With DD-r2SCANH, we obtain for a neutral vacancy on the Te sublattice (V_Te) (next to 3 Cd and 1 Mg) in Mg₃Cd₃S₄Te₂ (space group Cm, no. 8) (supercell of 36 atoms) a calculated largest gap near EF of 2.579 eV and a calculated energy gap between occupied and unoccupied states of 2.579 eV.

With CAM-B3LYP, we obtain for substitutional Au on the Mg site (Au_Mg) in SrMg₂H₆ (space group P-31m, no. 162) (on 1 of 6 sublattice sites) (remark: doubtful) a calculated largest gap near EF of 3.699 eV.

Calculations on BaZrF6 (space group Cmme) with HSE06 yield a calculated largest gap near EF of 8.832 eV and a calculated energy gap between occupied and unoccupied states of 8.832 eV.

Calculations on Cd₆SSe₂Te₃ (space group Pmm2, no. 25) with DD-RSH-CAM yield a calculated largest gap near EF of 1.617 eV and a calculated energy gap between occupied and unoccupied states of 1.617 eV.